r²SCAN predicts that Sr2SmCu2GaO7 (space group Ima2) has an electron effective mass m* of 1.00 m_e.
r²SCAN predicts that Li2CeCoH8 (space group #164) has an electron effective mass m* of 0.79 m_e.
r²SCAN+rVV10 gives LiSrAlSb2 (space group P3m1) an electron effective mass m* of 0.11 m_e.
r²SCAN+rVV10 gives ruthenium(IV) bromide (space group #10) an electron effective mass m* of 6.80 m_e.
r²SCAN predicts that Na2HoYS4 (space group #10) has an electron effective mass m* of 0.58 m_e.
r²SCAN+U predicts that alpha-PbO2-type manganous fluoride has an electron effective mass m* of 0.52 m_e.
r²SCAN+rVV10 predicts that Sr3CaS4 (space group Cmmm) has an electron effective mass m* of 0.44 m_e.
r²SCAN predicts that Pm4N2S3 (space group C2/m) has an electron effective mass m* of 1.10 m_e.
r²SCAN+rVV10 predicts that LiPbSb (space group #129) has an electron effective mass m* of 0.17 m_e.
r²SCAN gives Sr10MgRu4O20 (space group #87) an electron effective mass m* of 4.60 m_e.
r²SCAN predicts that TlSrIO6 (space group P312) has an electron effective mass m* of 0.46 m_e.
r²SCAN predicts that Cs4Na2ScGaF12 (space group R-3m) has an electron effective mass m* of 3.00 m_e.
r²SCAN gives Li2Sc2HfS6 (space group C2/m) an electron effective mass m* of 0.61 m_e.
r²SCAN+rVV10 gives C4H4N2O10V4Zn (space group #63) an electron effective mass m* of 4.50 m_e.
r²SCAN+rVV10 predicts that C20H44Li2N4 (space group P-1) has an electron effective mass m* of 2.80 m_e.
r²SCAN predicts that Yb2(C2O4)(HPO3)2·4H2O (space group #2) has an electron effective mass m* of 47.00 m_e.
r²SCAN+U predicts that NaV(SO4)2 (space group #148) has an electron effective mass m* of 17.00 m_e.
r²SCAN gives InGeO3 (space group P-31m) an electron effective mass m* of 0.26 m_e.
r²SCAN+rVV10 gives ordered ScBr0.5Cl1.5 (space group #12) an electron effective mass m* of 2.60 m_e.
r²SCAN gives Cs2SrPu3O12 (space group #166) an electron effective mass m* of 8.20 m_e.
r²SCAN gives Li2PbTeO6 (space group #34) an electron effective mass m* of 0.46 m_e.
r²SCAN predicts that Nb2SeSBr2 (space group #44) has an electron effective mass m* of 1.60 m_e.
r²SCAN predicts that HgP2H4 (space group #9) has an electron effective mass m* of 0.63 m_e.
r²SCAN+rVV10 gives chloroaniline (space group #62) an electron effective mass m* of 0.99 m_e.